Task: estimate the DSH result for Li3AsO4 (lithium orthoarsenate) in I-42m.
Answer: calculated band gap 9.04 eV

Task: estimate the r2SCAN result for Al1 As2 In3 P2 in Amm2 (uniaxially strained by +1.5% along [001]).
Answer: calculated band gap 0.94 eV